When the reaction Ir(EtCp)(chd)* → Ir(chd)* + (EtCp)* on Ir(211) precovered with 7.7 NH per nm² (1.82 nm² cell, chd: 1,3-cyclohexadiene) is calculated with harmonic transition-state theory on RPBE//rev-vdW-DF2 (remark: may be too fast, as any rise to the separated fragments isn't counted), the log₁₀ of the reaction probability per gas-surface collision at 300 °C, without blocking by the layer is -28.5.

We ran harmonic transition-state theory on optB88-vdW//rev-vdW-DF2 on the reaction Al(CH3CH(CH2)CH3)2(Cp)* → Al(CH3CH(CH2)CH3)(Cp)* + CH3CH(CH2)CH3* on Al/Ru-terminated RuAl(110) (remark: the same calculation in rev-vdW-DF2 missed its lab check on barriers; the barrier may be too low, as DFT didn't follow the whole path) and found that its log10 of the reaction probability per incident gas molecule at 300 °C is 0.0.

We ran harmonic transition-state theory on optB88-vdW//rev-vdW-DF2 on the loss of one H atom from adsorbed CH₃OH to the Mo(321) surface, leaving CH₃O* and H*, at a C₆H₆ precoverage of 1.2 per nm² (supercell area of 1.67 nm²) (remark: the same calculation in rev-vdW-DF2 missed its lab check on clean surfaces' barriers; any barrier to entering the layer is left out) and found that its log₁₀ of the reaction probability per gas-surface collision at 300 °C, without blocking by the layer is 0.0.

When HCOOH* → HCOO* + H* on acac-precovered Ru(0001) (2.5 acac/nm²) (1.59 nm² cell, acac: acetylacetonate) is calculated with harmonic transition-state theory on r2SCAN+rVV10//rev-vdW-DF2 (remark: the same calculation in rev-vdW-DF2 missed its lab check on clean surfaces' barriers; any barrier to entering the layer is left out), the log₁₀ of the reaction probability per gas-surface collision at 300 °C, without blocking by the layer is -0.2.

We ran harmonic transition-state theory on r2SCAN+rVV10//rev-vdW-DF2 on the dissociation of SiH₂I₂* into SiH₂I* and I* on the Si-terminated (112) surface of tetragonal WSi₂ precovered with 14.5 Si/nm² (supercell area of 1.24 nm²) (remark: the same calculation in rev-vdW-DF2 missed its lab check on clean surfaces' barriers; the barrier may be far too high, as the path may not begin at the reactant's lowest pose; the search may have missed a lower arrangement of the layer) and found that its log10 of the reaction probability per incident gas molecule at 300 °C is -0.9.

When the reaction Rh(acac)(cod)* → Rh(cyclo[CH2CH2CHCHCH2CHCHCH])(acac)* + H* on Rh(111) precovered with 5.7 CO per nm² (1.57 nm² cell, acac: acetylacetonate, cod: 1,5-cyclooctadiene) is calculated with harmonic transition-state theory on optB88-vdW//rev-vdW-DF2 (remark: the same calculation in rev-vdW-DF2 missed its lab check on clean surfaces' barriers; any barrier to entering the layer is left out; may be too fast, as any rise to the separated fragments isn't counted), the log₁₀ of the reaction probability per gas-surface collision at 300 °C, without blocking by the layer is 0.0.

When the reaction NbCl5* → NbCl4* + Cl* on Si-terminated NbSi2(10-12) precovered with 3.3 N(CH3)2 per nm² (1.53 nm² cell) is calculated with harmonic transition-state theory on optB88-vdW//rev-vdW-DF2 (remark: the same calculation in rev-vdW-DF2 missed its lab check on clean surfaces' barriers; the saddle has no imaginary mode on a rigid slab; the surface itself rearranges; the layer rearranges into a higher form than its reference, and a lower one may exist; the search may have missed a lower arrangement of the layer; may be too fast, as any rise to the separated fragments isn't counted), the log₁₀ of the reaction probability per gas-surface collision at 300 °C, without blocking by the layer is 0.0.

We ran harmonic transition-state theory on RPBE//rev-vdW-DF2 on the reaction HBr* → Br* + H* on Si-terminated tetragonal MoSi2(112) precovered with 6.5 Br per nm² (1.24 nm² cell) (remark: the layer has a lower arrangement that the search missed; the surface itself rearranges) and found that its log₁₀ of the reaction probability per gas-surface collision at 300 °C, without blocking by the layer is -11.2.

We ran harmonic transition-state theory on r2SCAN+rVV10//rev-vdW-DF2 on the surface reaction ScBr₃(ads) → ScBr₂(ads) + Br(ads) on Al/Sc-terminated Al₃Sc(111) initially covered with CH₃ at 8.6 per nm² (supercell area of 1.16 nm²) (remark: the same calculation in rev-vdW-DF2 missed its lab check on clean surfaces' barriers; the barrier may be too high, as the path starts above the reactants' lowest state; the saddle has no imaginary mode on a rigid slab; may be too fast, as any rise to the separated fragments isn't counted) and found that its log₁₀ of the reaction probability per gas-surface collision at 300 °C, without blocking by the layer is -7.9.

We ran harmonic transition-state theory on rev-vdW-DF2 on the reaction Co(tmeda)Cl2* → Co(tmeda)Cl* + Cl* on Co/Si-terminated CoSi(100) precovered with 2.6 N(CH3)2 per nm² (1.56 nm² cell, tmeda: tetramethylethylenediamine) (remark: this method missed its lab check on clean surfaces' barriers; any barrier to entering the layer is left out; no saddle was found on the path; may be too fast, as any rise to the separated fragments isn't counted) and found that its log₁₀ of the reaction probability per gas-surface collision at 300 °C, without blocking by the layer is 0.0.

When SiH₂I₂(a) → SiH₂I(a) + I(a) on Si-terminated TaSi₂(101̄2) predosed to a coverage of 9.2 Cl atoms/nm² (supercell area of 1.53 nm²) is calculated with harmonic transition-state theory on rev-vdW-DF2 (remark: this method missed its lab check on clean surfaces' barriers; the layer has a lower arrangement that the search missed; the barrier may be too high, as the path starts above the reactants' lowest state; the surface itself rearranges; counts from the reactant's rearranged layer; the top may be too high, as its layer is in a higher form than the reactant's; may include a further rebuilding of the surface; the layer is metastable; DFT didn't follow the whole path), the log₁₀ of the reaction probability per gas-surface collision at 300 °C, without blocking by the layer is -24.1.

When the surface reaction SiCl₂(a) → SiCl(a) + Cl(a) on the Si termination of Mo₃Si(110) in the presence of 14.8 preadsorbed Si atoms per nm² (supercell area of 1.35 nm²) is calculated with harmonic transition-state theory on RPBE//rev-vdW-DF2 (remark: the layer has a lower arrangement that the search missed), the log10 of the reaction probability per incident gas molecule at 300 °C is -1.0.

We ran harmonic transition-state theory on rev-vdW-DF2 on the reaction TiCpCl3* → Ti(cyclo[CCHCHCHCH])Cl3* + H* on Al-terminated γ-TiAl(110) precovered with 17.5 Al per nm² (supercell area of 1.37 nm²) (remark: this method missed its lab check on clean surfaces' barriers; the barrier may be too low, as DFT didn't follow the whole path; the saddle is mainly another motion than the bond's breaking; may be too fast, as any rise to the separated fragments isn't counted) and found that its log10 of the reaction probability per incident gas molecule at 300 °C is -5.0.